compound & space group & system & functional & remark & surface energy [J/m2] \\
\hline
Cd4HgS2Se3 (11-20) surface & R3m & 4.2-Å-thick slab & DFT-r2SCAN & - & 0.29 \\
AuAg4Al & Cmmm & (010) surface, 12.5 Å film & DFT-HSE06 & doubtful: it includes the strain energy of another functional's geometry & 0.96 \\
Sc2Pd2Sn (100) surface & P4/mbm & 15.0-Å-thick slab & DFT-HSE06 & doubtful: it includes the strain energy of another functional's geometry & 1.41 \\
hexagonal C40 titanium disilicide (0001) surface & - & 10.9-Å-thick slab & HSE03 & doubtful: it includes the strain energy of another functional's geometry & 2.00 \\
double perovskite In2MnNiO6 (010) surface & - & 8.0-Å-thick slab & DFT-PBEsol & - & 1.38 \\
Mg3BN3 (magnesium boronitride) & P4/mmm & (110) surface, 10.9-Å-thick slab & PET-MAD-S 1.6 (machine-learned potential) & - & 0.85 \\
RbICl (100) surface & P-1 & 4.6-Å-thick slab & DFT-PBEsol & - & 0.15 \\
Nb6VPt (100) surface & I4/mmm & 11.4-Å-thick slab & DFT-HSE06 & doubtful: it includes the strain energy of another functional's geometry & 2.42 \\
MgPb4S4Se (010) surface & C2/m & 8.2-Å-thick slab & DFT-r2SCAN & - & 0.30 \\
alpha-thorium(IV) chloride (101) surface & - & 11.5-Å-thick slab & OFR2 & doubtful: it includes the strain energy of another functional's geometry & 0.16 \\
Ti2TaSi6 (001) surface & C222 & 19.6-Å-thick slab & r2SCAN+SOC & - & 2.06 \\
Ta4Pt5Zn & P4/mmm & (101) surface, 8.3 Å film & DFT-HSE06 & doubtful: it includes the strain energy of another functional's geometry & 2.66 \\
V2WSi2 (100) surface & P4/mbm & 9.7-Å-thick slab & DFT-HSE06 & doubtful: it includes the strain energy of another functional's geometry & 2.60 \\
CaMg3Cu3 (0001) surface & P63/m & 6.3-Å-thick slab & DFT-HSE06 & doubtful: it includes the strain energy of another functional's geometry & 0.89 \\
Ta3MoGa2C2 (11-20) surface & P3m1 & 7.7-Å-thick slab & DFT-HSE06 & doubtful: it includes the strain energy of another functional's geometry & 2.75 \\
CdZn2S3 (010) surface & Cc & 17.6-Å-thick slab & PBEsol+D3(BJ) & doubtful: it includes the strain energy of another functional's geometry & 0.82 \\